| Compound | Case | Method | Remark | ¹⁷O C_Q [MHz] |
|---|---|---|---|---|
| amorphous InGaZnO4 of low density (4.75 g/cm³) | O atom (bonded to 1 Ga and 2 Zn; 3.33 Å from the defect) at an O vacancy holding two H (charge 0; as two H on metals; the missing O was bonded to 1 Ga and 2 Zn; nearest metals Ga at 1.8 Å, Zn at 2.0 Å, Zn at 2.8 Å, In at 2.9 Å and Ga at 3.7 Å) | LAK on r2SCAN geometries | such values missed their lab check; a learned potential made the glass | 4.24 |